SnTeO4 (space group Cmmm) was studied in DFT-LDA, where its volume equals 13.1 Å³ per atom.